DFT results

zinc-blende GaAs (F-43m), vacancy of As next to interstitial H, charge +2, C3v symmetry by r²SCAN -> H-Ga bond distance at the defect in the 64-site cell with one k-point 1.611 angstrom, total spin moment m$_{spin}$ 0 μB